{"formula": "Pd2Cu9Au3", "sg": "I4/mmm, No. 139", "xc": "DFT (r2SCAN)", "computed bandgap energy [eV]": 0.00}
{"formula": "ordered Cd0.2Zn0.8Se0.4Te0.6", "sg": "R3m, No. 160", "xc": "hybrid DFT (HSE06)", "computed bandgap energy [eV]": 1.10}
{"formula": "La2Y2Ge2O", "sg": "I4/mmm", "case": "(100) surface, 9.1 Å film", "xc": "DFT-PBEsol", "computed bandgap energy [eV]": 0.00}
{"formula": "BaCaAsF", "sg": "P4/nmm, No. 129", "xc": "hybrid DFT (HSE06)", "computed bandgap energy [eV]": 2.17}
{"formula": "Mg4ZnSn3", "sg": "P4/mmm", "case": "(110) surface, 4.5 Å film", "xc": "DFT (r2SCAN)", "computed bandgap energy [eV]": 0.00}
{"formula": "Li2TlCl3", "case": "(010)-oriented slab, thickness ≈ 8 Å, indices referred to the ordered cell, Cs substituted for the outermost Tl", "xc": "WC", "computed bandgap energy [eV]": 4.16}
{"formula": "Cd3O2Cl2", "sg": "P2_1/c, No. 14", "case": "(010) surface, 10.1 Å thick layer", "xc": "hybrid DFT (HSE06)", "computed bandgap energy [eV]": 2.73}
{"formula": "IrCu3", "sg": "R-3m, No. 166", "case": "(11-20) surface, 3.9 Å thick layer", "xc": "DFT (LDA)", "computed bandgap energy [eV]": 0.00}
{"formula": "NiPtSi4", "sg": "P4/mmm", "xc": "r²SCAN+rVV10", "computed bandgap energy [eV]": 0.00}
{"formula": "YTiNbIr2", "sg": "I-4m2, No. 119", "case": "(100) surface, 4.3 Å thick layer", "xc": "DFT-PBEsol", "computed bandgap energy [eV]": 0.00}
{"formula": "HgZn2S3", "sg": "Imm2, No. 44", "case": "(100) surface, 3.9 Å thick layer", "xc": "hybrid DFT (HSE06)", "computed bandgap energy [eV]": 3.16}
{"formula": "Au5Cu", "case": "(010)-oriented slab, t_film ≈ 8 Å, surface ∥ parent {11-20}_hex, Ag replacing the outermost Au", "xc": "DFT (r2SCAN)", "computed bandgap energy [eV]": 0.00}